gallium nitride (GaN) (+2% biaxial strain in the (0001) plane, other dimensions held) was studied in PBEsol, where its minimum optical phonon frequency ω_min at the Γ point (imaginary modes negative) equals 139.7 1/cm.